HSE06 gives Au on Si's site in zinc-blende GeSi (F-43m) (remark: spin-orbit coupling matters here, and is left out; less sure for a partly filled d or f shell) a (0/+1) level relative to the valence band maximum of 0.26 eV, a (0/+1) level's depth below the conduction band minimum of 0.84 eV, a (−1/0) level relative to the valence band maximum of 0.61 eV and a (−1/0) level's depth below the conduction band minimum of 0.49 eV.